## N<sub>2</sub>H<sub>4</sub>* decomposition to 2 NH<sub>2</sub>* on the (111) surface of iridium already carrying 1.9 cyclopentadienyl (Cp) groups per square nanometer, 1.61 nm² cell
harmonic transition-state theory on RPBE//rev-vdW-DF2 results
remark: the layer has a lower arrangement that the search missed; any barrier to entering the layer is left out
log10 of the unblocked reaction probability per gas-surface encounter at 300 °C (no blocking by the layer): -5.4

## Mo(N(CH<sub>3</sub>)<sub>2</sub>)4* → Mo(CH<sub>3</sub>NCH<sub>2</sub>)(N(CH<sub>3</sub>)<sub>2</sub>)3* + H* on Mo(110) with 9.1 CO nm⁻² preadsorbed, 1.75 nm² cell
harmonic transition-state theory on optB88-vdW//rev-vdW-DF2 results
remark: the same calculation in rev-vdW-DF2 missed its lab check on clean surfaces' barriers; any barrier to entering the layer is left out; may be too fast, as any rise to the separated fragments isn't counted
log10 of the unblocked reaction probability per gas-surface encounter at 300 °C (no blocking by the layer): 0.0

## the reaction Ru(EtCp)2* → Ru(EtCp)* + (EtCp)* on Ru(0001) precovered with 3.8 CO per nm², 1.59 nm² cell
harmonic transition-state theory on optB88-vdW//rev-vdW-DF2 results
remark: the same calculation in rev-vdW-DF2 missed its lab check on clean surfaces' barriers; any barrier to entering the layer is left out; the saddle is mainly another motion than the bond's breaking; may be too fast, as any rise to the separated fragments isn't counted
log10 of the unblocked reaction probability per gas-surface encounter at 300 °C (no blocking by the layer): -0.4

## the reaction O2* → 2 O* on Rh(111) precovered with 3.0 PF3 per nm², 1.01 nm² cell
harmonic transition-state theory on r2SCAN+rVV10//rev-vdW-DF2 results
remark: the same calculation in rev-vdW-DF2 missed its lab check on clean surfaces' barriers; any barrier to entering the layer is left out; the slab's lower magnetic state isn't used
log10 of the unblocked reaction probability per gas-surface encounter at 300 °C (no blocking by the layer): 0.0